1. CuAlSi2TeS5 (space group P2): DFT (r2SCAN) net spin moment 0.00 μB/atom
2. Sc5Se5S3 (space group P21): r2SCAN+rVV10 net spin moment 0.00 μB/atom